Relaxed structures from a DFT study of Ru(EtCp)2 adsorbed on bare GaAs(110)

They can include metastable forms and reference structures, such as a clean host or a free molecule. Learned potentials proposed many of the starting structures, and made any amorphous part.

A slab (As30C14Ga30H18Ru), relaxed in r2SCAN+rVV10 with the first 24 atoms held:
93
Lattice="11.9803 0 0 0 11.2952 0 0 0 32" pbc="T T F"
As 1.997 1.584 5
As 5.99 1.583 5.001
As 9.984 1.584 5
As 1.997 7.231 5
As 5.99 7.231 5
As 9.984 7.231 5
Ga 0 0.397 5.671
Ga 3.993 0.396 5.671
Ga 7.987 0.396 5.671
Ga 0 6.044 5.671
Ga 3.993 6.044 5.671
Ga 7.987 6.044 5.671
Ga 1.996 2.787 7.159
Ga 5.99 2.787 7.159
Ga 9.984 2.787 7.159
As 0 4.211 7.239
As 3.993 4.21 7.239
As 7.987 4.21 7.239
Ga 1.997 8.434 7.158
Ga 5.99 8.434 7.159
Ga 9.984 8.434 7.158
As 0 9.858 7.238
As 3.994 9.858 7.238
As 7.987 9.858 7.238
As 1.998 1.419 9.226
As 5.989 1.422 9.223
As 9.988 1.42 9.226
Ga -0.001 5.654 9.23
Ga 3.99 5.652 9.226
Ga 7.989 5.654 9.225
As 1.997 7.09 9.233
As 5.989 7.085 9.233
As 9.983 7.09 9.236
Ga 0.003 11.284 9.234
Ga 7.986 11.287 9.235
Ga 3.996 11.278 9.254
As 0.002 4.21 11.214
As 3.983 4.189 11.195
As 7.994 4.181 11.186
As 0.004 9.863 11.241
As 7.979 9.87 11.243
Ga 1.988 2.771 11.29
Ga 5.983 2.777 11.284
Ga 9.994 2.776 11.29
Ga 2.011 8.448 11.305
Ga 5.988 8.434 11.311
Ga 9.98 8.449 11.31
As 4.003 9.88 11.279
Ga 0.002 0.414 12.799
Ga 7.972 0.417 12.816
Ga 0.003 6.039 12.782
Ga 3.988 6.004 12.767
Ga 8.025 5.993 12.751
Ga 4.006 0.352 12.963
As 6.018 7.137 13.418
As 2.004 7.217 13.448
As 1.985 1.618 13.46
As 9.984 1.598 13.464
As 5.997 1.652 13.458
As 9.982 7.217 13.461
H 7.388 10.2 14.525
H 4.52 8.998 14.631
C 4.544 9.885 15.246
H 2.37 10.405 15.465
C 7.131 10.019 15.589
H 7.183 8.931 15.681
C 3.399 10.627 15.703
H 3.715 6.695 15.836
C 5.725 10.473 15.82
H 4.477 5.099 15.963
H 8.201 0.473 16.302
H 9.159 10.287 16.279
C 3.873 0.394 16.534
C 4.072 5.936 16.536
C 8.165 10.69 16.477
C 5.296 0.304 16.596
H 6.028 6.77 16.889
H 3.261 1.143 17.012
H 5.943 0.976 17.138
H 3.209 5.567 17.094
Ru 4.429 9.776 17.425
C 5.128 6.521 17.461
H 7.929 10.525 17.531
H 2.441 7.716 18.006
H 5.433 5.763 18.193
C 4.674 7.739 18.207
C 3.325 8.177 18.419
C 5.524 8.64 18.922
H 6.602 8.579 18.962
C 3.348 9.329 19.261
C 4.711 9.619 19.572
H 2.485 9.883 19.598
H 5.064 10.431 20.189

A slab (As30C14Ga30H18Ru), relaxed in r2SCAN+rVV10 with the first 24 atoms held:
93
Lattice="11.9803 0 0 0 11.2952 0 0 0 32" pbc="T T F"
As 1.997 1.584 5
As 5.99 1.583 5.001
As 9.984 1.584 5
As 1.997 7.231 5
As 5.99 7.231 5
As 9.984 7.231 5
Ga 0 0.397 5.671
Ga 3.993 0.396 5.671
Ga 7.987 0.396 5.671
Ga 0 6.044 5.671
Ga 3.993 6.044 5.671
Ga 7.987 6.044 5.671
Ga 1.996 2.787 7.159
Ga 5.99 2.787 7.159
Ga 9.984 2.787 7.159
As 0 4.211 7.239
As 3.993 4.21 7.239
As 7.987 4.21 7.239
Ga 1.997 8.434 7.158
Ga 5.99 8.434 7.159
Ga 9.984 8.434 7.158
As 0 9.858 7.238
As 3.994 9.858 7.238
As 7.987 9.858 7.238
Ga 3.998 0.007 9.223
Ga 7.99 0.013 9.224
Ga 11.977 0.013 9.22
As 2 1.44 9.235
As 5.989 1.445 9.237
As 9.985 1.449 9.236
Ga 0.005 5.633 9.242
Ga 7.984 5.632 9.238
As 2 7.066 9.221
As 5.989 7.062 9.223
As 9.981 7.061 9.225
Ga 3.991 5.624 9.26
As 4.006 9.833 11.184
As 11.972 9.835 11.175
As 7.99 9.856 11.197
Ga 2.012 2.78 11.32
Ga 5.97 2.8 11.314
Ga 9.988 2.8 11.317
As 0.014 4.215 11.257
As 3.986 4.244 11.296
As 7.981 4.213 11.251
Ga 1.998 8.432 11.273
Ga 6.006 8.421 11.28
Ga 9.977 8.427 11.279
Ga 4.003 0.342 12.762
Ga 11.949 0.342 12.751
Ga 7.995 0.377 12.772
Ga 0.017 6.078 12.805
Ga 7.988 6.07 12.799
Ga 3.993 6.008 13.005
As 1.981 1.472 13.432
As 1.987 7.317 13.443
As 5.989 1.539 13.452
As 9.987 1.559 13.462
As 6.017 7.292 13.453
As 9.988 7.255 13.455
H 2.352 3.844 14.441
H 5.047 4.09 14.576
H 0.078 4.315 14.741
C 2.89 4.47 15.136
C 4.326 4.652 15.157
C 11.971 4.332 15.835
H 10.916 4.478 16.069
H 0.542 6.4 16.07
H 0.294 3.339 16.175
C 2.317 5.248 16.188
H 4.585 1.038 16.339
C 4.628 5.517 16.266
C 0.854 5.421 16.456
H 5.612 5.853 16.554
C 3.396 5.888 16.878
H 1.989 1.322 16.993
Ru 3.65 3.715 17.007
C 4.199 1.609 17.17
C 2.824 1.765 17.516
H 0.687 5.457 17.537
H 3.291 6.554 17.722
C 4.975 2.368 18.098
H 6.05 2.457 18.101
H 0.668 3.089 18.644
C 2.734 2.622 18.659
C 4.074 2.991 19.014
C 1.475 2.996 19.377
H 1.926 5.104 19.573
H 4.355 3.636 19.832
H 1.188 2.167 20.036
C 1.587 4.275 20.197
H 0.626 4.544 20.636
H 2.302 4.16 21.014

A slab (As30C14Ga30H18Ru), relaxed in r2SCAN+rVV10 with the first 24 atoms held:
93
Lattice="11.9803 0 0 0 11.2952 0 0 0 32" pbc="T T F"
As 1.997 1.584 5
As 5.99 1.583 5.001
As 9.984 1.584 5
As 1.997 7.231 5
As 5.99 7.231 5
As 9.984 7.231 5
Ga 0 0.397 5.671
Ga 3.993 0.396 5.671
Ga 7.987 0.396 5.671
Ga 0 6.044 5.671
Ga 3.993 6.044 5.671
Ga 7.987 6.044 5.671
Ga 1.996 2.787 7.159
Ga 5.99 2.787 7.159
Ga 9.984 2.787 7.159
As 0 4.211 7.239
As 3.993 4.21 7.239
As 7.987 4.21 7.239
Ga 1.997 8.434 7.158
Ga 5.99 8.434 7.159
Ga 9.984 8.434 7.158
As 0 9.858 7.238
As 3.994 9.858 7.238
As 7.987 9.858 7.238
As 1.996 1.418 9.222
As 5.989 1.421 9.224
As 9.989 1.418 9.227
Ga 3.989 5.654 9.224
Ga 7.989 5.654 9.224
Ga 11.977 5.657 9.23
As 1.996 7.091 9.238
As 5.988 7.084 9.229
As 9.982 7.092 9.236
Ga 0.003 11.28 9.236
Ga 7.986 11.286 9.238
Ga 3.994 11.28 9.252
As 3.981 4.187 11.188
As 7.992 4.18 11.185
As 11.979 4.213 11.212
As 0.005 9.86 11.248
As 7.976 9.87 11.248
Ga 1.983 2.774 11.281
Ga 5.981 2.775 11.286
Ga 9.992 2.776 11.29
Ga 2.014 8.446 11.317
Ga 5.982 8.436 11.302
Ga 9.978 8.448 11.313
As 4 9.885 11.277
Ga 8.026 5.991 12.75
Ga -0.001 0.42 12.797
Ga 7.967 0.419 12.82
Ga 0.006 6.036 12.788
Ga 3.988 5.997 12.76
Ga 4.004 0.345 12.979
As 1.982 1.628 13.448
As 6.015 7.137 13.403
As 9.98 1.598 13.465
As 5.994 1.655 13.461
As 2.013 7.206 13.467
As 9.983 7.214 13.464
H 4.508 9.031 14.483
H 7.373 10.266 14.587
C 4.501 9.889 15.138
H 2.315 10.395 15.282
H 7.119 8.912 15.634
C 7.067 10.003 15.62
C 3.33 10.605 15.581
C 5.649 10.437 15.814
H 4.041 6.478 16.067
H 6.089 5.106 16.259
H 9.057 10.223 16.423
C 3.761 0.319 16.497
H 8.092 0.402 16.506
H 6.526 6.798 16.488
C 5.179 0.221 16.63
C 8.054 10.61 16.602
C 5.96 5.967 16.916
H 3.124 1.041 16.985
C 4.488 6.324 17.055
H 5.795 0.856 17.246
Ru 4.25 9.646 17.289
H 3.951 5.476 17.498
H 7.769 10.368 17.629
H 2.021 7.811 17.682
H 6.4 5.72 17.884
C 4.229 7.533 17.903
C 2.947 8.128 18.139
H 6.238 8.055 18.742
C 5.178 8.253 18.695
C 3.102 9.193 19.076
C 4.487 9.278 19.414
H 2.315 9.827 19.454
H 4.932 9.983 20.1

A slab (As30C14Ga30H18Ru), relaxed in r2SCAN+rVV10 with the first 24 atoms held:
93
Lattice="11.9803 0 0 0 11.2952 0 0 0 32" pbc="T T F"
As 1.997 1.584 5
As 5.99 1.583 5.001
As 9.984 1.584 5
As 1.997 7.231 5
As 5.99 7.231 5
As 9.984 7.231 5
Ga 0 0.397 5.671
Ga 3.993 0.396 5.671
Ga 7.987 0.396 5.671
Ga 0 6.044 5.671
Ga 3.993 6.044 5.671
Ga 7.987 6.044 5.671
Ga 1.996 2.787 7.159
Ga 5.99 2.787 7.159
Ga 9.984 2.787 7.159
As 0 4.211 7.239
As 3.993 4.21 7.239
As 7.987 4.21 7.239
Ga 1.997 8.434 7.158
Ga 5.99 8.434 7.159
Ga 9.984 8.434 7.158
As 0 9.858 7.238
As 3.994 9.858 7.238
As 7.987 9.858 7.238
As 1.995 1.418 9.225
As 5.988 1.421 9.221
As 9.985 1.418 9.228
Ga 0 5.655 9.231
Ga 3.988 5.652 9.225
Ga 7.992 5.659 9.222
As 1.998 7.092 9.238
As 5.988 7.083 9.23
As 9.985 7.093 9.235
Ga 0.001 11.281 9.237
Ga 7.983 11.283 9.241
Ga 3.993 11.28 9.251
As 0.002 4.205 11.211
As 3.979 4.185 11.19
As 7.993 4.197 11.186
As 0.005 9.859 11.247
Ga 1.987 2.761 11.295
Ga 5.989 2.787 11.274
Ga 9.988 2.784 11.286
Ga 5.972 8.433 11.305
Ga 9.979 8.447 11.312
Ga 2.018 8.451 11.313
As 4.003 9.894 11.274
As 7.974 9.864 11.257
Ga 0.007 0.412 12.803
Ga 7.978 0.436 12.798
Ga 3.974 5.996 12.76
Ga 8 6.006 12.759
Ga 11.965 6.03 12.781
Ga 4.022 0.326 13.017
As 6.009 1.67 13.44
As 5.985 7.148 13.424
As 1.989 1.611 13.462
As 9.988 1.601 13.46
As 1.994 7.195 13.456
As 9.972 7.216 13.464
H 3.568 9.441 14.435
H 6.261 9.589 14.714
C 4.111 10.156 15.045
C 5.538 10.156 15.283
C 3.52 11.023 16.039
H 7.58 0.936 16.147
H 2.467 11.236 16.142
H 7.592 8.11 16.277
C 5.826 11.067 16.341
H 5.133 6.61 16.546
H 7.859 10.582 16.669
C 7.196 0.147 16.808
C 4.575 0.298 16.804
H 7.528 6.423 16.771
H 2.58 7.28 17.068
C 7.836 7.421 17.088
Ru 4.561 9.413 17.053
H 8.92 7.408 17.213
C 4.804 7.27 17.335
H 4.45 1.012 17.604
C 3.447 7.625 17.612
C 7.254 0.627 18.252
C 5.653 7.954 18.262
H 6.688 1.55 18.385
C 7.141 7.834 18.38
H 8.284 0.825 18.552
C 3.445 8.53 18.713
H 7.542 8.79 18.732
H 6.834 11.171 18.924
C 4.802 8.74 19.107
H 7.37 7.104 19.166
H 2.576 8.989 19.158
H 5.136 9.375 19.914

A slab (As30C14Ga30H18Ru), relaxed in r2SCAN+rVV10 with the first 24 atoms held:
93
Lattice="11.9803 0 0 0 11.2952 0 0 0 32" pbc="T T F"
As 1.997 1.584 5
As 5.99 1.583 5.001
As 9.984 1.584 5
As 1.997 7.231 5
As 5.99 7.231 5
As 9.984 7.231 5
Ga 0 0.397 5.671
Ga 3.993 0.396 5.671
Ga 7.987 0.396 5.671
Ga 0 6.044 5.671
Ga 3.993 6.044 5.671
Ga 7.987 6.044 5.671
Ga 1.996 2.787 7.159
Ga 5.99 2.787 7.159
Ga 9.984 2.787 7.159
As 0 4.211 7.239
As 3.993 4.21 7.239
As 7.987 4.21 7.239
Ga 1.997 8.434 7.158
Ga 5.99 8.434 7.159
Ga 9.984 8.434 7.158
As 0 9.858 7.238
As 3.994 9.858 7.238
As 7.987 9.858 7.238
Ga 3.993 0.007 9.223
Ga 7.988 0.006 9.226
Ga 11.975 0.008 9.227
As 1.996 1.439 9.23
As 5.989 1.44 9.235
As 9.982 1.445 9.238
Ga 0.004 5.636 9.238
Ga 3.996 5.634 9.248
Ga 7.986 5.634 9.242
As 1.998 7.068 9.223
As 5.991 7.069 9.225
As 9.986 7.065 9.227
As 0.008 4.217 11.25
As 3.986 9.841 11.191
As 7.988 9.834 11.193
As 11.979 9.854 11.205
Ga 2.015 2.799 11.298
Ga 5.979 2.786 11.317
Ga 9.986 2.799 11.316
As 3.998 4.239 11.266
As 7.979 4.214 11.256
Ga 1.99 8.424 11.284
Ga 5.979 8.422 11.287
Ga 9.987 8.428 11.286
Ga 0.007 0.383 12.774
Ga 3.999 0.358 12.764
Ga 8.024 0.352 12.762
Ga 0.004 6.077 12.798
Ga 7.972 6.071 12.806
Ga 3.994 5.973 12.991
As 6.017 1.499 13.44
As 2.011 1.558 13.441
As 9.993 1.565 13.467
As 1.987 7.285 13.451
As 5.989 7.286 13.456
As 9.98 7.25 13.462
H 4.487 3.533 14.291
H 2.025 4.46 14.946
C 4.264 4.275 15.045
H 7.152 5.366 15.32
H 6.893 3.631 15.427
C 2.947 4.721 15.441
C 6.701 4.577 15.942
C 5.223 4.802 15.986
H 1.04 1.379 16.226
H 3.609 0.74 16.294
C 3.105 5.57 16.576
H 0.471 3.765 16.769
C 4.494 5.619 16.907
H 11.067 2.687 16.996
Ru 3.785 3.553 17.049
H 2.312 6.091 17.09
C 3.589 1.385 17.16
H 8.453 4.4 17.196
C 1.008 1.729 17.262
C 7.384 4.589 17.303
C 0.083 2.936 17.363
H 5.746 1.504 17.749
C 2.411 1.975 17.72
H 4.92 6.177 17.726
H 7.267 5.554 17.801
H 0.593 0.902 17.852
C 4.722 1.793 17.928
H 6.957 3.822 17.952
H 11.964 3.282 18.394
C 2.832 2.764 18.838
C 4.252 2.65 18.969
H 2.188 3.347 19.479
H 4.858 3.128 19.723
